First-principles data

PBEsol on r2SCAN geometries gives a recoiling Ga atom in GaN in P63mc (wurtzite structure, bonded to 4 N, 192-atom cell at 0 K, kicked about 3° off [0001], 3° from pointing at a bonded neighbour, on a line that passes 0.1 Å from the N atom 1.9 Å ahead, one trajectory after a recoil of 42.8 eV) (remark: not checked against measurements) a stored defect energy after relaxation of 7.39 eV.
HSE06 on r2SCAN geometries gives a recoiling W atom in WS2 (2H polytype, bonded to 6 S, 150-atom cell at 0 K, at r2SCAN+rVV10's lattice, kicked about 3° off the line of one of its bonds, towards that neighbour, 3° from pointing at a bonded neighbour, 130° from the c axis, on a line that passes 0.1 Å from the S atom 2.4 Å ahead, one trajectory after a recoil of 27.1 eV) (remark: not checked against measurements) a stored defect energy after relaxation of 15.25 eV.